DFT results

When ZnHgCdMgSe4 (Pm, #6) is calculated with HLE16, the conduction-band effective mass is 0.19 m0.